DFT-PBEsol gives Mg2Sc2Co (space group I4/mmm, tetragonal) (pressure: 4 GPa) a unit cell dimension a of 3.085 Å, a length of lattice vector c of 19.27 Å, a mass per unit volume of 3.575 g/cm³, an avg. NN distance rNN of 2.793 Å, a minimum first-shell distance around Sc of 2.641 Å and a maximum first-shell bond length around scandium of 3.159 Å.
rMS-RPBEl predicts that CoNi3Ge2Si2 (space group Amm2, orthorhombic) has a calculated energy band gap of 0.00 eV.
DFT (LDA) gives CaLaGaPb (space group Amm2, orthorhombic) (remark: doubtful: it includes the strain energy of another functional's geometry) a formation enthalpy of -0.57 eV atom⁻¹.
PBEsol+DMFT gives Pb3HfMn2O9 (space group P-3m1) a largest paramagnetic-state d-shell local moment at long times of 2.910 Bohr magnetons and an instantaneous d-shell moment (maximum over sites) of 3.109 Bohr magnetons.